Simulation summary

Within r²SCAN, PtNi8 (I4/mmm, no. 139) is found to have a largest atomic moment of 0.87 μB, a magnetisation of 0.76 T, a size of the spin polarisation at Fermi level of 76 % and a lead of parallel spins over the best other order of 65 meV per magnetic atom.